Calculated properties

orthorhombic HfSi(110) deposited on cubic C(100), lattice match 3 by r2SCAN+rVV10 => shortest distance across 1.97 Å, interface dipole -1.13 eV
hexagonal ZrB₂(101̄1) deposited on monoclinic HfO₂(111̄) by r2SCAN+rVV10 => shortest distance across 1.47 Å, interface dipole -0.0573 eV
cubic Pt(100) deposited on trigonal Sm₂O₂S(011̄1) by r2SCAN+rVV10 => shortest distance across 2.10 Å, interface dipole 1.95 eV
hexagonal Ti(101̄1) deposited on orthorhombic YAlO₃(001) by r2SCAN+rVV10 => shortest distance across 2.00 Å, interface dipole 0.945 eV